DFT results

compound	case	theory	remark	result
amorphous HfO2 with 6.7 OH per nm²	reaction HfCl4 → HfCl3* + Cl* at a full inhibitor layer of HCOOH (bound by HCOOH + OH* → CHO2* + H2O; 6.7 per nm²), 1.19 nm² cell, gas at 10 Pa	transition-state theory on rev-vdW-DF2//r2SCAN+rVV10	not checked against measurements; from a constrained structure, not a true saddle; one patch of a glass that a learned potential made; other bonds change too; with estimated vibrations	lg(k/s⁻¹) for the reaction starting from the adsorbed state, 250 °C -6.8
bare Ru(0001) surface	bis(acetylacetonato)dicarbonylruthenium adsorbed on a full inhibitor layer of acetylacetone (enol) (bound by Hacac → C5H7O2* + ½ H2; 2.5 per nm²), less one molecule per cell,, 1.57 nm² cell	r2SCAN+rVV10	not checked against measurements	molecular E_ads, negative for exothermic adsorption -1.99 eV
a-SiO2 with an OH site density of 4.1 sites/nm²	tetrakis(dimethylamido)hafnium adsorbed on a full inhibitor layer of (dimethylamino)dimethyl(octyl)silane (bound by SiMe2(nOct)(NMe2) + H* → SiC10H23* + C2H7N; 2.8 per nm²), 1.45 nm² cell, gas at 10 Pa	transition-state theory on rev-vdW-DF2//r2SCAN+rVV10	not checked against measurements; one patch of a glass that a learned potential made; the slab has a lower form; with estimated vibrations	log₁₀ of the equilibrium fractional surface coverage of the undissociated molecule at 250 °C, reactions excluded -7.6
clean TiN (100) facet	inhibitor layer of benzaldehyde (bound by benzaldehyde → benzaldehyde*), 1.78 nm² cell, 0.6 molecules per nm²	r2SCAN+rVV10	-	mean O–Ti bond distance between adsorbate and surface 1.86 angstrom; mean C–Ti bond distance between adsorbate and surface 2.43 angstrom; average Bader charge on each molecule's largest adsorbed fragment -1.10 e; change in cell dipole moment relative to the uninhibited surface, positive with the positive end outward -0.37 e Å
W(110) + (2×1)-O(3-fold hollow) at θ = 1/2	reaction Ru(EtCp)2 → C14H17Ru* + H* (by C-H scission, on the surface's metal atoms; Ru(EtCp)2 = bis(ethylcyclopentadienyl)ruthenium) at a full inhibitor layer of (dimethylamino)trimethylsilane (bound by SiMe3(NMe2) → SiC3H9* + C2H6N*; 1.2 per nm²), 1.70 nm² cell, gas at 10 Pa	transition-state theory on r2SCAN+rVV10	not checked against measurements; with estimated vibrations	Arrhenius parameter Ea for the rate constant from the adsorbed state at 250 °C 1.30 eV; log10 of the first-order pre-exponential factor for reaction of the adsorbed species in s⁻¹ at 250 °C 13.5; lg(k/s⁻¹) for the reaction starting from the adsorbed state, 250 °C 0.9; log10 of the rate constant of the reverse reaction in s⁻¹ at 250 °C 5.6; log10 of the reaction probability at 250 °C -7.9
bare Cu(111) surface	reaction [C5H4N]* + HfCp2Me2 → Me* + [C5H4N]Hf(C5H5)2Me* (HfCp2Me2 = bis(cyclopentadienyl)dimethylhafnium) at a full inhibitor layer of pyridine (bound by pyridine → C5H4N* + ½ H2; 4.7 per nm²), less one molecule per cell,, 1.48 nm² cell	optB88-vdW//r2SCAN+rVV10	not checked against measurements; an unconfirmed saddle	apparent activation energy relative to the separated reactants 1.64 eV; ΔE‡ (from the adsorbed state) 2.53 eV